| Crystal | Symmetry | Theory | Calculated density [g/cc] | Cohesive energy [eV per atom] |
|---|---|---|---|---|
| Cs₃KHBr₅ | P6₃/m, no. 176 | r2SCAN+rVV10 | 4.04 | 3.00 |